DFT results

We ran DFT (r2SCAN) on SnPbGe₂Se₄ [Pm] (remark: doubtful: it includes the strain energy of another functional's geometry) and found that its formation energy referenced to the Pmc21 phases of SnGeSe₂ and PbGeSe₂ is 3.598 meV/atom.